- monoclinic Ga7AlN8 (gallium aluminum nitride) (Cm), N-site P (site 2 of 6), on 1 of 24 sublattice sites: r2SCAN+D3(BJ) (remark: doubtful: it includes the strain energy of another functional's geometry) substitutional energy 2.50 eV
- perovskite BaSnO3, Ba-site K, on 1 of 7 sublattice sites: PBE (remark: doubtful: it includes the strain energy of another functional's geometry) substitutional energy 4.41 eV
- tetragonal HgBa2CuO4 (mercury barium copper oxide) (P4/mmm), Hg-site Ag, on 1 of 4 sublattice sites: r2SCAN (remark: doubtful: it includes the strain energy of another functional's geometry) substitutional energy 0.43 eV
- HfSiTe, Br substituting for Te in a sheet, under +0.5% of biaxial strain in its plane, 1 in 8: rev-vdW-DF2 (remark: doubtful: it includes the strain energy of another functional's geometry) substitutional energy -0.72 eV
- SrAg2Ge2 (I4/mmm), Ba substituting for Sr, 1 in 5: PBEsol substitutional energy 0.04 eV
- aurostibite (AuSb2), Au-site Cu, on 1 of 8 sublattice sites: PBEsol substitutional energy 0.39 eV
- CuPt-ordered InGaP2, P-site C (next to 3 Ga and 1 In), +1.5% biaxial strain in the (0001) plane (cubic {111}), 1 in 14 substituted: PBEsol (remark: doubtful: it includes the strain energy of another functional's geometry) substitutional energy 3.71 eV
- zeta′-Au5Sn, Sn-site Cd, on 1 of 4 sublattice sites: PBE+D3(BJ) (remark: doubtful: it includes the strain energy of another functional's geometry) substitutional energy -0.24 eV
- monoclinic GaAl3PSb2As (Pm), Sb-site Ge (next to 4 Al), on 1 of 8 sublattice sites: PET-OMat-S (machine-learned potential) substitutional energy 0.57 eV
- monoclinic In2Al2N3P (Cm), N-site S (next to 2 Al), on 1 of 12 sublattice sites: PBE (remark: doubtful: it includes the strain energy of another functional's geometry) substitutional energy 0.09 eV
- 2H-MoSe2, Mo-site Cr, on 1 of 8 sublattice sites: PBE (remark: doubtful: it includes the strain energy of another functional's geometry) substitutional energy 0.78 eV
- CuPt-ordered Ga2AsSb (R3m), As-site Ge, on 1 of 7 sublattice sites: PBEsol substitutional energy 0.69 eV
- Ge3SSeTe, Ge-site Ga (next to 3 Se) in a sheet, on 1 of 12 sublattice sites: rev-vdW-DF2 (remark: doubtful) substitutional energy -0.40 eV
- tetragonal La2BiO2 (lanthanum bismuth oxide) (I4/mmm), La-site Nd, on 1 of 10 sublattice sites: PBEsol (remark: doubtful: the run may have ended in a false, metastable or unconverged electronic or spin state) substitutional energy 0.75 eV
- Sb2SeTe2 (R3m), Mg substituting for Sb (next to 3 Se and 3 Te), 1 in 14: PBE+D3(BJ) (remark: doubtful) substitutional energy -1.41 eV
- rhombohedral Hf3ZrMo2N6 (hafnium zirconium molybdenum nitride) (R3), Zr-site Nb, on 1 of 4 sublattice sites: PET-MAD-S 1.6 (machine-learned potential) substitutional energy 0.55 eV
- hexagonal Zr3Ti2Si3 (zirconium titanium silicide) (P63/mcm), Ti-site Hf, on 1 of 8 sublattice sites: SevenNet-0 (machine-learned potential) substitutional energy 0.26 eV
- Zr3GeO8 (Cmmm), Sb substituting for Zr (site 1 of 2), 1 in 12: PBE (remark: doubtful: it includes the strain energy of another functional's geometry) substitutional energy 6.64 eV
- rhombohedral MgZnSi2O6 (R3), Zn-site Ga, on 1 of 4 sublattice sites: SevenNet-0+D3(BJ) (machine-learned potential) substitutional energy 0.70 eV
- rock-salt TiC, C-site O, on 1 of 16 sublattice sites: SevenNet-l3i5 (machine-learned potential) substitutional energy -4.49 eV
- Li3Cl2Br (P3m1), Se substituting for Br (site 2 of 2), 1 in 8: PET-OMat-S+D3(BJ) (machine-learned potential) substitutional energy 2.98 eV
- tetragonal YSc2InN4 (yttrium scandium indium nitride) (P4/mmm), N-site C (next to 2 In and 4 Sc), on 1 of 16 sublattice sites: SevenNet-l3i5 (machine-learned potential) substitutional energy 2.56 eV
- icosahedral boron arsenide (B6As), B-site Ge (next to 6 B), on 1 of 24 sublattice sites: r2SCAN (remark: doubtful: it includes the strain energy of another functional's geometry) substitutional energy 3.22 eV
- LiBi (P4/mmm), Ag substituting for Bi, 1 in 16: r2SCAN (remark: doubtful) substitutional energy 0.38 eV
- orthorhombic Pb2ScTaO6 (lead scandium tantalum oxide) (Amm2), Pb-site Al, on 1 of 6 sublattice sites: PBE substitutional energy -0.53 eV
- In4SeS3 (Pm), N substituting for Se, 1 in 4: LDA (remark: doubtful: it includes the strain energy of another functional's geometry) substitutional energy 2.35 eV
- orthorhombic CdSn5O6 (cadmium tin oxide) (Pmm2), Sn-site Sb (site 2 of 3), on 1 of 10 sublattice sites: PBE (remark: doubtful) substitutional energy 0.50 eV
- hexagonal AcN (actinium nitride) (P63mc), Ac-site Hf, on 1 of 18 sublattice sites: MACE-MPA-0 (machine-learned potential) substitutional energy -1.45 eV
- hexagonal WMoSe4 (tungsten molybdenum selenide) (P-6m2), W-site Sb, on 1 of 4 sublattice sites: r2SCAN+D3(BJ) substitutional energy 4.56 eV
- orthorhombic ZrTiSi4 (zirconium titanium silicide) (Amm2), Si-site Al (site 4 of 4), on 1 of 20 sublattice sites: PBEsol substitutional energy 0.13 eV
- 8H-ZnS, S-site Br (site 4 of 4), on 1 of 24 sublattice sites: PET-OMat-S (machine-learned potential) substitutional energy 0.90 eV
- orthorhombic Sc2InN3 (scandium indium nitride) (Immm), N-site C (site 1 of 2), on 1 of 15 sublattice sites: MACE-MPA-0 (machine-learned potential) substitutional energy 2.91 eV